Relaxed structures from a DFT study of HI adsorbed on Ru(0001) precovered with 1.3 hfac per nm²

They can include metastable forms and reference structures, such as a clean host or a free molecule. Learned potentials proposed many of the starting structures, and made any amorphous part.

A slab (C10F12H3IO4Ru100), relaxed in rev-vdW-DF2 with the first 50 atoms held:
130
Lattice="13.5531 0 0 -6.7765 11.7373 0 0 0 25" pbc="T T F"
Ru 0 1.565 6
Ru 2.711 1.565 6
Ru 5.421 1.565 6
Ru 8.132 1.565 6
Ru 10.842 1.565 6
Ru -1.355 3.912 6
Ru 1.355 3.912 6
Ru 4.066 3.912 6
Ru 6.777 3.912 6
Ru 9.487 3.912 6
Ru -2.711 6.26 6
Ru 0 6.26 6
Ru 2.711 6.26 6
Ru 5.421 6.26 6
Ru 8.132 6.26 6
Ru -4.066 8.607 6
Ru -1.355 8.607 6
Ru 1.355 8.607 6
Ru 4.066 8.607 6
Ru 6.776 8.607 6
Ru -5.421 10.955 6
Ru -2.711 10.955 6
Ru 0 10.955 6
Ru 2.711 10.955 6
Ru 5.421 10.955 6
Ru 1.355 0.782 8.138
Ru 4.066 0.782 8.138
Ru 6.777 0.782 8.138
Ru 9.487 0.782 8.138
Ru 12.198 0.782 8.138
Ru 0 3.13 8.138
Ru 2.711 3.13 8.138
Ru 5.421 3.13 8.138
Ru 8.132 3.13 8.138
Ru 10.843 3.13 8.138
Ru -1.355 5.477 8.138
Ru 1.355 5.477 8.138
Ru 4.066 5.477 8.138
Ru 6.777 5.477 8.138
Ru 9.487 5.477 8.138
Ru -2.711 7.825 8.138
Ru 0 7.825 8.138
Ru 2.711 7.825 8.138
Ru 5.421 7.825 8.138
Ru 8.132 7.825 8.138
Ru -4.066 10.172 8.138
Ru -1.355 10.172 8.138
Ru 1.355 10.172 8.138
Ru 4.066 10.172 8.138
Ru 6.777 10.172 8.138
Ru 5.413 1.562 10.248
Ru 10.839 1.544 10.28
Ru -0.001 1.557 10.275
Ru 2.708 1.568 10.264
Ru 8.134 1.57 10.273
Ru -1.348 3.911 10.278
Ru 1.366 3.914 10.282
Ru 4.065 3.917 10.276
Ru 6.773 3.91 10.27
Ru 9.477 3.916 10.281
Ru -2.697 6.264 10.263
Ru -0.006 6.257 10.272
Ru 2.705 6.257 10.286
Ru 5.425 6.254 10.288
Ru 8.12 6.256 10.275
Ru -4.068 8.604 10.272
Ru -1.348 8.618 10.255
Ru 1.357 8.598 10.28
Ru 4.074 8.608 10.289
Ru 6.774 8.611 10.278
Ru -5.423 10.948 10.266
Ru -2.714 10.953 10.261
Ru 0.011 10.955 10.271
Ru 2.712 10.961 10.293
Ru 5.429 10.951 10.264
Ru 1.355 0.774 12.333
Ru 4.031 0.764 12.316
Ru 12.219 0.783 12.335
Ru 0.012 3.059 12.322
Ru 2.711 3.11 12.338
Ru 10.896 3.083 12.306
Ru 4.019 5.469 12.33
Ru 9.558 5.505 12.328
Ru 2.711 7.822 12.324
Ru 8.124 7.84 12.328
Ru 1.338 10.145 12.327
Ru -4.064 10.177 12.331
Ru -1.362 10.21 12.322
Ru 6.834 10.197 12.324
Ru 6.741 0.745 12.389
Ru 9.482 0.815 12.368
Ru 5.36 3.116 12.399
Ru 8.194 3.161 12.441
Ru -1.361 5.392 12.442
Ru 1.34 5.446 12.37
Ru 6.824 5.448 12.353
Ru 5.416 7.803 12.367
Ru -2.723 7.889 12.38
Ru 0.021 7.883 12.431
Ru 4.056 10.171 12.367
O 8.672 1.854 14.084
O 7.276 4.281 14.087
O 0.013 5.596 14.061
O -2.789 5.662 14.084
C 7.44 1.256 14.337
C 6.137 3.526 14.339
C -2.676 7.029 14.326
C 6.232 2.074 14.428
C -0.058 6.954 14.359
C -1.349 7.631 14.437
I 5.03 9.161 14.729
H 5.408 1.596 14.962
F 8.579 7.235 15.02
H -1.324 8.578 14.982
F 4.867 5.438 15.072
F 1.803 11.081 15.211
F 2.158 6.828 15.271
C 7.564 0.215 15.444
C 5.259 4.17 15.409
C -3.677 7.491 15.382
C 0.886 7.265 15.512
H 3.733 8.427 15.53
F 4.135 3.458 15.648
F -3.589 8.821 15.622
F -0.352 11.232 15.601
F 0.959 8.586 15.784
F 7.829 0.807 16.635
F 5.931 4.282 16.579
F 0.477 6.639 16.642
F -3.478 6.85 16.555

A slab (C10F12H3IO4Ru100), relaxed in rev-vdW-DF2 with the first 50 atoms held:
130
Lattice="13.5531 0 0 -6.7765 11.7373 0 0 0 25" pbc="T T F"
Ru 0 1.565 6
Ru 2.711 1.565 6
Ru 5.421 1.565 6
Ru 8.132 1.565 6
Ru 10.842 1.565 6
Ru -1.355 3.912 6
Ru 1.355 3.912 6
Ru 4.066 3.912 6
Ru 6.777 3.912 6
Ru 9.487 3.912 6
Ru -2.711 6.26 6
Ru 0 6.26 6
Ru 2.711 6.26 6
Ru 5.421 6.26 6
Ru 8.132 6.26 6
Ru -4.066 8.607 6
Ru -1.355 8.607 6
Ru 1.355 8.607 6
Ru 4.066 8.607 6
Ru 6.776 8.607 6
Ru -5.421 10.955 6
Ru -2.711 10.955 6
Ru 0 10.955 6
Ru 2.711 10.955 6
Ru 5.421 10.955 6
Ru 1.355 0.782 8.138
Ru 4.066 0.782 8.138
Ru 6.777 0.782 8.138
Ru 9.487 0.782 8.138
Ru 12.198 0.782 8.138
Ru 0 3.13 8.138
Ru 2.711 3.13 8.138
Ru 5.421 3.13 8.138
Ru 8.132 3.13 8.138
Ru 10.843 3.13 8.138
Ru -1.355 5.477 8.138
Ru 1.355 5.477 8.138
Ru 4.066 5.477 8.138
Ru 6.777 5.477 8.138
Ru 9.487 5.477 8.138
Ru -2.711 7.825 8.138
Ru 0 7.825 8.138
Ru 2.711 7.825 8.138
Ru 5.421 7.825 8.138
Ru 8.132 7.825 8.138
Ru -4.066 10.172 8.138
Ru -1.355 10.172 8.138
Ru 1.355 10.172 8.138
Ru 4.066 10.172 8.138
Ru 6.777 10.172 8.138
Ru 1.355 8.597 10.25
Ru 2.735 10.952 10.239
Ru -0.01 1.566 10.254
Ru 2.712 1.567 10.269
Ru 5.415 1.555 10.286
Ru 8.131 1.565 10.27
Ru 10.842 1.571 10.267
Ru -1.354 3.921 10.273
Ru 1.362 3.907 10.275
Ru 4.063 3.914 10.284
Ru 6.796 3.914 10.271
Ru 9.488 3.912 10.27
Ru -2.712 6.262 10.283
Ru 0.013 6.253 10.285
Ru 2.7 6.28 10.308
Ru 5.426 6.264 10.283
Ru 8.14 6.265 10.28
Ru -4.068 8.605 10.29
Ru -1.355 8.613 10.271
Ru 4.062 8.609 10.28
Ru 6.778 8.608 10.277
Ru -5.414 10.949 10.281
Ru -2.705 10.957 10.294
Ru -0.011 10.968 10.254
Ru 5.433 10.954 10.268
Ru 6.796 0.786 12.327
Ru 9.488 0.801 12.321
Ru 12.172 0.786 12.312
Ru 5.483 3.132 12.338
Ru 8.198 3.096 12.328
Ru 10.841 3.128 12.339
Ru -1.384 5.488 12.329
Ru 4.077 5.516 12.308
Ru 9.51 5.474 12.336
Ru -2.744 7.805 12.329
Ru -0.052 7.837 12.339
Ru 5.456 7.812 12.333
Ru 8.142 7.835 12.338
Ru -4.067 10.137 12.339
Ru 1.345 10.21 12.288
Ru 6.802 10.176 12.329
Ru 1.311 0.742 12.387
Ru 4.063 0.818 12.356
Ru -0.055 3.12 12.4
Ru 1.376 5.441 12.359
Ru 6.82 5.482 12.373
Ru -1.315 10.122 12.381
Ru 4.075 10.176 12.36
Ru 2.777 3.159 12.452
Ru 2.723 7.842 12.507
O 3.253 1.813 14.094
O 1.874 4.262 14.098
O -0.372 9.091 14.073
C 2.017 1.217 14.336
C 0.733 3.501 14.349
C 0.924 9.633 14.278
O 3.98 9.842 14.346
C 0.824 2.049 14.447
C 1.905 8.526 14.486
C 3.328 8.682 14.526
I 6.246 4.098 14.74
H -0.009 1.579 14.974
H 1.501 7.647 15.005
F -0.478 5.436 15.103
F 5.393 7.598 15.065
F -3.75 10.892 15.052
F -0.112 11.63 15.12
C 2.123 0.119 15.393
C -0.134 4.155 15.422
C 0.843 10.682 15.387
H 4.827 4.662 15.462
C 4.094 7.771 15.475
F -1.279 3.472 15.646
F 3.545 6.531 15.593
F -5.839 11.241 15.609
F 2.005 11.337 15.58
F 2.539 0.633 16.576
F 0.538 4.223 16.599
F 0.494 10.116 16.571
F 4.153 8.302 16.712

A slab (C10F12H3IO4Ru100), relaxed in rev-vdW-DF2 with the first 50 atoms held:
130
Lattice="13.5531 0 0 -6.7765 11.7373 0 0 0 25" pbc="T T F"
Ru 0 1.565 6
Ru 2.711 1.565 6
Ru 5.421 1.565 6
Ru 8.132 1.565 6
Ru 10.842 1.565 6
Ru -1.355 3.912 6
Ru 1.355 3.912 6
Ru 4.066 3.912 6
Ru 6.777 3.912 6
Ru 9.487 3.912 6
Ru -2.711 6.26 6
Ru 0 6.26 6
Ru 2.711 6.26 6
Ru 5.421 6.26 6
Ru 8.132 6.26 6
Ru -4.066 8.607 6
Ru -1.355 8.607 6
Ru 1.355 8.607 6
Ru 4.066 8.607 6
Ru 6.776 8.607 6
Ru -5.421 10.955 6
Ru -2.711 10.955 6
Ru 0 10.955 6
Ru 2.711 10.955 6
Ru 5.421 10.955 6
Ru 1.355 0.782 8.138
Ru 4.066 0.782 8.138
Ru 6.777 0.782 8.138
Ru 9.487 0.782 8.138
Ru 12.198 0.782 8.138
Ru 0 3.13 8.138
Ru 2.711 3.13 8.138
Ru 5.421 3.13 8.138
Ru 8.132 3.13 8.138
Ru 10.843 3.13 8.138
Ru -1.355 5.477 8.138
Ru 1.355 5.477 8.138
Ru 4.066 5.477 8.138
Ru 6.777 5.477 8.138
Ru 9.487 5.477 8.138
Ru -2.711 7.825 8.138
Ru 0 7.825 8.138
Ru 2.711 7.825 8.138
Ru 5.421 7.825 8.138
Ru 8.132 7.825 8.138
Ru -4.066 10.172 8.138
Ru -1.355 10.172 8.138
Ru 1.355 10.172 8.138
Ru 4.066 10.172 8.138
Ru 6.777 10.172 8.138
Ru 5.415 1.562 10.247
Ru 10.841 1.546 10.286
Ru 0.003 1.557 10.27
Ru 2.704 1.566 10.27
Ru 8.129 1.572 10.27
Ru -1.343 3.912 10.278
Ru 1.369 3.914 10.28
Ru 4.069 3.918 10.276
Ru 6.779 3.909 10.269
Ru 9.482 3.917 10.281
Ru -2.689 6.265 10.266
Ru 0.003 6.257 10.27
Ru 2.71 6.255 10.283
Ru 5.424 6.255 10.287
Ru 8.127 6.259 10.277
Ru -4.068 8.605 10.27
Ru -1.35 8.618 10.256
Ru 1.359 8.597 10.282
Ru 4.07 8.611 10.28
Ru 6.772 8.611 10.289
Ru -5.418 10.953 10.281
Ru -2.715 10.95 10.266
Ru 0.01 10.958 10.263
Ru 2.716 10.959 10.274
Ru 5.425 10.951 10.264
Ru 1.362 0.787 12.333
Ru 4.034 0.766 12.318
Ru 12.207 0.784 12.336
Ru 0.016 3.06 12.324
Ru 2.713 3.11 12.335
Ru 10.9 3.084 12.304
Ru 4.028 5.476 12.332
Ru 9.576 5.506 12.334
Ru 2.736 7.847 12.333
Ru 8.146 7.821 12.319
Ru 1.363 10.145 12.326
Ru -4.04 10.177 12.33
Ru -1.364 10.21 12.322
Ru 4.016 10.212 12.321
Ru 6.743 0.743 12.385
Ru 9.494 0.796 12.374
Ru 5.367 3.116 12.401
Ru 8.194 3.171 12.437
Ru -1.338 5.391 12.443
Ru 1.358 5.442 12.365
Ru 6.829 5.446 12.35
Ru 5.438 7.803 12.366
Ru -2.719 7.889 12.398
Ru 0.026 7.888 12.413
Ru 6.798 10.168 12.379
O 8.669 1.855 14.07
O 7.28 4.292 14.09
O -2.722 5.637 14.081
O 0.078 5.619 14.06
C 7.435 1.263 14.332
C 6.139 3.537 14.341
C -2.617 7.004 14.339
C 0.002 6.978 14.346
C 6.231 2.087 14.428
C -1.298 7.631 14.438
I 5.784 9.148 14.732
H 5.407 1.61 14.963
F 4.842 5.445 15.038
H -1.291 8.577 14.984
F 2.301 7.148 15.065
F 8.709 6.963 15.211
F 1.804 11.105 15.233
C 7.56 0.231 15.448
C 5.255 4.19 15.4
C 0.998 7.346 15.443
C -3.573 7.404 15.453
H 7.05 8.4 15.572
F -3.638 8.748 15.63
F -0.356 11.244 15.602
F 4.143 3.467 15.658
F 0.889 8.634 15.821
F 0.802 6.576 16.538
F 7.808 0.839 16.637
F 5.929 4.338 16.564
F -3.201 6.863 16.636
